r2SCAN+rVV10 run on silver (100) surface, bare before adsorption, with 18.1 × 10¹⁴ Br atoms/cm² adsorbed, 1.33 nm² cell (remark: a rebuilt layer, which a real surface needn't reach; from a provisional projection) finished: average ICOHP of the intact Ag–Ag back bonds before surface modification, for a lifted surface Ag that binds 4 added Br = -0.77 eV, avg. ICOHP, intact back bonds to Ag (modified surface, lifted surface Ag bonded to 4 added Br) = -0.42 eV